Al1 Hf1 La1 O5 in C2/c was studied in GGA-PBEsol, where its electron effective mass m* equals 0.63 mₑ. NaCa4Ta3O12 in Im-3m was studied in HSE06 hybrid DFT, where its electron effective mass m* equals 0.69 mₑ. Within TASK, As3 B5 P1 Sb1 in R3m ((0001) in-plane biaxial strain of +0.5%) is found to have an electron effective mass m* of 0.30 mₑ. C4H4O2 in P21 (pressure: 0.5 GPa) was studied in PBEsol+D3(BJ), where its electron effective mass m* equals 1.84 mₑ. Within DFT-LDA, Al1 Cd1 N1 O1 in Pmc21 is found to have an electron effective mass m* of 0.22 mₑ. Within HSE06 hybrid DFT, Li4TiS4 in I-42m is found to have an electron effective mass m* of 1.06 mₑ. Within GGA-PBEsol, Ba1 La1 N1 Se1 in Pca21 is found to have an electron effective mass m* of 0.44 mₑ. Within rev-vdW-DF2, As1 B2 Ga1 N2 in Fmm2 (in the AlB2N2As lattice) is found to have an electron effective mass m* of 0.33 mₑ. Within r2SCAN+D3(BJ), C10H6Cl2N2S2 in P-1 (pressure: 4 GPa) is found to have an electron effective mass m* of 0.73 mₑ. Be1 Pb1 Te4 Zn2 in P3m1 was studied in DFT-LDA (remark: doubtful: the gap is so narrow that the bands may be inverted), where its electron effective mass m* equals 0.65 mₑ. Within rVV10, CH3N3O2Se in P-1 ((010) in-plane biaxial strain of -0.8%) is found to have an electron effective mass m* of 2.77 mₑ. Within GGA-PBEsol, Ga1 Nb1 O4 in C2/m (uniaxial ε_[100] = +1.5%, ε⊥ = 0) is found to have an electron effective mass m* of 1.85 mₑ. rosiaite-type PbSb2O6 (pressure: 7.5 GPa) was studied in WC, where its electron effective mass m* equals 0.45 mₑ. Within GAM, C2 Cl16 Si6 in P-1 (pressure: 3 GPa) is found to have an electron effective mass m* of 1.08 mₑ. Na2AgF3 in P-3m1 was studied in WC, where its electron effective mass m* equals 0.69 mₑ. C22H10Cl4N2 in P-1 (pressure: 3 GPa) was studied in rVV10, where its electron effective mass m* equals 1.28 mₑ. Be7 Cd1 S5 Se3 in P3m1 was studied in HSE06 hybrid DFT, where its electron effective mass m* equals 0.51 mₑ. Br2 O4 Pb2 Sn1 Te1 in Amm2 ((100) in-plane biaxial strain of +1.2%) was studied in r2SCAN meta-GGA, where its electron effective mass m* equals 0.35 mₑ. C2H4N4 in P21/c (pressure: 1.5 GPa) was studied in r2SCAN+rVV10, where its electron effective mass m* equals 2.42 mₑ. Within WC, O8 P1 Sb1 Sr1 Zr1 in Cm is found to have an electron effective mass m* of 0.87 mₑ. Within r2SCAN meta-GGA, chalcopyrite MgSiP2 in I-42d ([100] axis strained uniaxially by +0.5%) is found to have an electron effective mass m* of 0.35 mₑ. Ba2 Nb1 O6 Tl1 in R-3 was studied in GGA-PBEsol, where its electron effective mass m* equals 0.37 mₑ. Within HSE06+D3, C4H3N3 in Pc ([001] axis strained uniaxially by +4.5%) is found to have an electron effective mass m* of 2.72 mₑ. Within TPSS, Al1 Cs1 Te2 in Ama2 is found to have an electron effective mass m* of 0.73 mₑ.